DFT results

MVS gives Ti3Ge in Cmcm a density of states within about 0.2 eV of the Fermi level of 0.649 states/eV per atom.

DFT-r2SCAN predicts that La2Au6Al in P-3m1, No. 164 has a density of states within about 0.2 eV of the Fermi level of 0.410 states/eV per atom.

DFT (LDA) predicts that MoRh2Zn(110) in P4/mmm, No. 123 (t_film = 5.9 Å) has a density of states within about 0.2 eV of the Fermi level of 1.093 states/eV per atom.

DFT-PBEsol gives NbPt2(110) in Immm, No. 71 (t_film = 9.1 Å) a density of states within about 0.2 eV of the Fermi level of 0.817 states/eV per atom.

DFT-PBEsol predicts that the (10-10) surface of Zn2Al7 in P-31m (12.7 Å film) has a density of states within about 0.2 eV of the Fermi level of 0.453 states/eV per atom.

HSEsol gives Ni5CuAl4 in P4/mmm, No. 123 (remark: doubtful) a density of states within about 0.2 eV of the Fermi level of 0.312 states/eV per atom.

MS-PBEl gives ScWO4 in Cmmm, No. 65 a density of states within about 0.2 eV of the Fermi level of 0.311 states/eV per atom.

DFT-r2SCAN predicts that the (11-20) surface of RuCoNi2 in R-3m (6.3 Å film) has a density of states within about 0.2 eV of the Fermi level of 1.087 states/eV per atom, a spin polarisation near the Fermi level of -34.58 % and a largest spin moment on one atom of 2.071 μB.

r2SCAN+rVV10+SOC predicts that Pt3Pd2Zn4(10-10) in P-3m1, No. 164 (t_film = 11.1 Å) has a density of states within about 0.2 eV of the Fermi level of 0.367 states/eV per atom.

DFT-HSE06 predicts that VMo6(0001) in R-3m, No. 166 (t_film = 6.3 Å) has a density of states within about 0.2 eV of the Fermi level of 0.768 states/eV per atom.

DFT (LDA) gives CaYZn4(100) in Immm, No. 71 (t_film = 4.4 Å) a density of states within about 0.2 eV of the Fermi level of 0.935 states/eV per atom.

r2SCAN+D3(BJ) predicts that Sr7Ca3 in P-1 has a density of states within about 0.2 eV of the Fermi level of 1.145 states/eV per atom.

DFT-PBEsol predicts that NbRh(101) in P4/mmm, No. 123 (t_film = 9.1 Å) has a density of states within about 0.2 eV of the Fermi level of 0.981 states/eV per atom.

DFT-HSE06 gives TiHf2NbC4(11-20) in R3m, No. 160 (t_film = 6.4 Å) a density of states within about 0.2 eV of the Fermi level of 0.316 states/eV per atom.

DFT-HSE06 gives Zr4CuC2N in R-3m a density of states within about 0.2 eV of the Fermi level of 0.401 states/eV per atom.

DFT (LDA) gives the (10-10) surface plane of platinum monoboride (PtB) in P-3m1, No. 164 (t_film = 15.9 Å) a density of states within about 0.2 eV of the Fermi level of 0.197 states/eV per atom.

AM05 gives Rh7Al3(110) in C2/m, No. 12 (t_film = 7.8 Å) a density of states within about 0.2 eV of the Fermi level of 0.984 states/eV per atom.

DFT-r2SCAN gives the (100) surface of Ag4Cu in Cmcm (4.0 Å film) (remark: doubtful) a density of states within about 0.2 eV of the Fermi level of 0.394 states/eV per atom.

DFT-r2SCAN predicts that CaRh2Al2(100) in P4/nmm, No. 129 (t_film = 8.5 Å) (remark: doubtful) has a density of states within about 0.2 eV of the Fermi level of 0.429 states/eV per atom.

DFT-PBEsol predicts that Cu3InSe4 in I-42m, No. 121 has a density of states within about 0.2 eV of the Fermi level of 0.615 states/eV per atom, a shear modulus (Hill average) of 16.17 GPa, a Young's modulus (Hill average) of 45.14 GPa, an elastic constant C11 of 84.45 GPa, an elastic constant C12 of 67.64 GPa and an elastic constant C13 of 65.46 GPa.

DFT-PBEsol gives a slab model of the (101) surface of Sr2Ag (t ≈ 10 Å, outermost Sr atoms replaced with In) (remark: doubtful) a density of states within about 0.2 eV of the Fermi level of 0.791 states/eV per atom.

DFT-PBEsol predicts that the (101) surface of TaMo3 in P4/nmm (9.2 Å film) has a density of states within about 0.2 eV of the Fermi level of 0.828 states/eV per atom.

DFT-PBEsol gives a (100) film of Hf4TiC5 (about 7 Å thick ({310} on the underlying cubic axes), with Si for the outermost C) a density of states within about 0.2 eV of the Fermi level of 0.369 states/eV per atom.

DFT-r2SCAN predicts that CsCl-type uranium antimonide(110) (t_film = 15.6 Å) has a density of states within about 0.2 eV of the Fermi level of 0.617 states/eV per atom, a spin polarisation near the Fermi level of 66.81 % and a largest spin moment on one atom of 2.878 μB.

DFT-PBEsol predicts that Hf2AgCu(110) in P4mm, No. 99 (t_film = 9.4 Å) has a density of states within about 0.2 eV of the Fermi level of 0.626 states/eV per atom.

DFT-PBEsol predicts that the (100) surface of U2Fe2Sn in P4/mbm (10.8 Å film) has a density of states within about 0.2 eV of the Fermi level of 1.554 states/eV per atom.

DFT-r2SCAN predicts that Au3Ag4 in C2/m, No. 12 has a density of states within about 0.2 eV of the Fermi level of 0.255 states/eV per atom.

DFT-r2SCAN gives Sc2RuNi(110) in Fm-3m, No. 225 (t_film = 8.9 Å) a density of states within about 0.2 eV of the Fermi level of 0.656 states/eV per atom.

DFT-r2SCAN gives Ca3Pd2Au in P4/mmm, No. 123 (remark: doubtful) a density of states within about 0.2 eV of the Fermi level of 0.388 states/eV per atom.

DFT-PBEsol gives the (100) surface plane of lanthanum platinum borocarbide (LaPt2B2C) in I4/mmm, No. 139 (t_film = 7.7 Å) a density of states within about 0.2 eV of the Fermi level of 0.471 states/eV per atom.

vdW-DF-cx predicts that the (110) surface of CrIr2Zn in P4/mmm (3.8 Å film) has a density of states within about 0.2 eV of the Fermi level of 1.171 states/eV per atom.

DFT-HSE06 predicts that the (010) surface of SnGeTe3 in Ima2 (18.9 Å film) (remark: doubtful) has a density of states within about 0.2 eV of the Fermi level of 0.148 states/eV per atom.